DFT results

We ran MS-B86bl on a neutral Ti vacancy (site 4 of 5) in Ti5V3C4 [Cm] (36-atom cell) and found that its DOS near EF (about ±0.4 eV) is 0.723 states/eV per atom.
We ran r²SCAN on neutral Al on the Ca site in Ca2PdAl3 [No. 166] (calculated in a cell of 24 atoms) and found that its DOS near EF (about ±0.4 eV) is 0.438 states/eV per atom.